Crystal; Space group; Method; Remark; Formation energy per atom [eV atom⁻¹]; expt.
Ti4CuTe8; F-43m; AM05; doubtful: it includes the strain energy of another functional's geometry; -0.58; -
dizirconium silicide; #139; rVV10; doubtful: it includes the strain energy of another functional's geometry; -0.61; Zr2Si (I4/mcm): formation enthalpy -210 kJ/mol, or -0.724 eV/atom (298 K)
MnRh₃Sc₂; #65; GGA-PBEsol; -; -0.71; -
Cr₈W; #139; WC; doubtful: it includes the strain energy of another functional's geometry; 0.06; -
cesium tetrabromogallate; #62; GGA-PBEsol; -; -1.38; -
AsGa₂Ti₆; #189; rMS-RPBEl; doubtful: it includes the strain energy of another functional's geometry; -0.60; -
Hf₃PZn; #63; GGA-PBEsol; -; -0.60; -
AsP₅S₂Sc₈; #71; r²SCAN; -; -1.86; -
KNaHg2Br6; R-3; PET-MAD-S 1.6 (machine-learned potential); -; -1.20; -
Al4As3P; Pm-3m; r²SCAN; -; -0.28; -
FrCsAu6Se4; C2/m; GGA-PBEsol; -; -0.39; -
Co₂Cu₇Pt₃; #65; r²SCAN; -; -0.07; -